hexagonal La₂O₃ (#164), defect pair of a Zr atom occupying a La lattice site and a N atom occupying an O lattice site by HSE06 (remark: shallow levels aren't counted) -> minimum stable defect charge q -2 e
HfS₃ (170) (#63), terminated by S over S, Hf, S, S, S, S, Hf, S and Hf, from the bulk band edges by HSE06 -> CBM depth below vacuum 4.51 eV
Rb₅LiO₂Te (#123), O vacancy by r²SCAN+rVV10 with HSE06 band edges (remark: further charges may be stable) -> unpaired-spin count for q = +2 0.00, unpaired-spin count for q = +1 1, unpaired-spin count for q = 0 0.00
Ba₂LaSbO₆ (#148), F atom occupying an O lattice site, growth conditions most conducive to defect formation by r²SCAN with HSE06 band edges -> formation energy (charge +1, Fermi level at VBM) -2.17 eV, formation energy (charge 0, Fermi level at VBM) 2.40 eV, formation energy (charge -1, Fermi level at VBM) 6.03 eV